First-principles data

With MACE-MPA-0 (machine-learned potential), we obtain for Zr2Al (I4/mcm) (+4.5% uniaxial strain along [100]) an energy relative to the unstrained cell of 0.295 meV/atom and a uniaxial stress, positive in tension of 0.425 GPa.